DFT results

intermetallic Co4Rh (I4/m, tetragonal), at a pressure of 8 GPa by r2SCAN => volume 11.2 Å³ per atom
lanthanum yttrium tantalum oxide LaYTa2O8 (C2, monoclinic), (001) biaxial strain, ε = -1% by MACE-MPA-0 (machine-learned potential) => volume 13.2 Å³ per atom